Computed values

Formula & Symmetry & Case & measured & Method & Result \\
\hline
TaVSi4 & P4/mmm & 1 + 1 superlattice & - & r2SCAN & electronic density of states near the Fermi level (within about 0.4 eV) 0.325 states/eV per atom \\
WC-type MoN & P-6m2 & - & MoN (phase not stated): formation enthalpy = -17 kcal/mol & PBEsol & formation energy -0.50 eV atom⁻¹ \\
Zn$_2$Cd$_2$S$_2$SeTe & C2, monoclinic & 1 + 1 superlattice & - & PBEsol & cell volume per atom 24.7 Å³/atom \\
In$_2$BrCl & P4/mmm, tetragonal & 1 + 1 superlattice & - & PBEsol & bulk modulus K 22 GPa \\